DFT results

formula  space group  system  theory  result
Cu2MgSiSe2S2  No. 5  (30-1) surface, CuSeS-terminated, with MgSi beneath  DFT (r2SCAN)  occupied surface-state level above the bulk VBM 0.20 eV; E_CBM − ESS (lowest unoccupied surface state) 0.92 eV; directionally averaged tensile surface stress 0.5 N/m
SrMgF4  Cmc21  (110) surface, ending in F over Sr  DFT (r2SCAN)  occupied surface-state level above the bulk VBM 0.53 eV; directionally averaged tensile surface stress 0.3 N/m